Simulation summary

Crystal  Space group  System  Theory  Remark  Result
AlPd  P2_13  -  EAM (force field)  -  mean atomic volume 16 Å³/atom
Al3Zn3Ta2  Pmmm  In_Zn defect (next to 4 Al, 4 Ta and 4 Zn), 1/12 substitution  r2SCAN+D3(BJ)  -  DOS within ~0.4 eV of EF 0.318 states/eV per atom
NbZr3Se8  R-3m  sheet, 1-layer  r2SCAN+D3(BJ)  -  calculated electronic band gap 0.0 eV
ScLuLa2O6(11-20)  P3m1  5.6 Å slab  PBEsol  -  ionisation energy 4.0 eV
Cu4Au2Pt3(100)  C2/m  8.0 Å slab  HSE06  -  calculated electronic band gap 0.0 eV
hcp Co  P63/mmc  As substituting for Co, 1 in 36  r2SCAN+rVV10  -  DOS within ~0.4 eV of EF 0.809 states/eV per atom; spin polarisation near the Fermi level -65.36 %; highest spin magnetic moment among all atomic sites 1.857 μ_B
CuNi3CaB  P6/mmm  -  PBEsol  -  DOS within ~0.4 eV of EF 0.377 states/eV per atom
Mg2Si2P3As  C2  -  MACE-MPA-0 (machine-learned potential)  -  VRH shear modulus G 29.21 GPa; modulus of elasticity (Hill average) 78.21 GPa; isotropic Poisson ratio (VRH) 0.339
GaAl3Ca4O10  Cm  -  PBEsol  -  alloy formation enthalpy from the Ima2 parent compounds Ca2Ga2O5 and Ca2Al2O5 -5.317 meV/atom
Ag2WSe4  -  Ta substituting for W in a sheet, 1 in 4  PBEsol  -  E_vac − EF 5.5 eV
NiBi  Cmcm  (100) surface, 5.5 Å film  r²SCAN  doubtful  DOS within ~0.2 eV of EF 0.496 states/eV per atom
InPt2Sc  -  (110) film, ~9 Å thick, outermost In replaced by Mg  LDA  -  calculated electronic band gap 0.0 eV
IrLa2Ca(11-20)  R-3m  4.1 Å slab  HSE06  -  DOS within ~0.2 eV of EF 0.902 states/eV per atom
PdIn4  P4/nbm  (001) surface, 17.4 Å film  EV93  -  E_vac − EF 3.2 eV
Ga3AlLa4O12  P-1  -  HSE06  -  electron band mass 0.61 m_e
Zn6S5Se(100)  C2  17.2 Å slab  LDA  -  ionisation energy 5.9 eV
ReSrF6  R-3  Nb_Re defect, 1/4 substitution  PBEsol  -  total spin magnetic moment of the cell 9.926 μ_B; highest spin magnetic moment among all atomic sites 2.340 μ_B
Cu4Co2Al3Ti  Amm2  -  PBEsol  -  DOS within ~0.4 eV of EF 0.414 states/eV per atom; spin polarisation near the Fermi level 1.00 %; highest spin magnetic moment among all atomic sites 0.500 μ_B; alloy formation enthalpy from the I4/mmm parent compounds Ti2CoCu2 and Al2CoCu2 -41.71 meV/atom
SnLa2Ge2  P4/mbm  -  r²SCAN  -  unit cell dimension a 7.679 Å; c 4.501 Å
In4CuAu(101)  P4/mmm  14.8 Å slab  EV93  -  E_vac − EF 3.5 eV
Y3NbO7  C2221  -  PBEsol  -  electron band mass 1.13 m_e
Co2AlSi2  P-3m1  Tl substituting for Al, 1 in 6  AM05  -  DOS within ~0.4 eV of EF 0.344 states/eV per atom
Ni5Fe3Ir6  Amm2  -  PBEsol  -  magnetic moment 0.7 μB per atom
baddeleyite titanium(IV) oxide  -  Mg_Ti defect, 1/8 substitution  r²SCAN  -  unit cell dimension a 4.855 Å; lattice constant b 4.852 Å; c 5.046 Å; average of the 7 shortest interatomic distances from the doping site 2.113 Å; relative variation of the volume per atom 0.965 %